DFT results

Compound, Symmetry, Theory, Electron effective mass m* [m_e]
P2O5, P63/mmc, rev-vdW-DF2, 0.50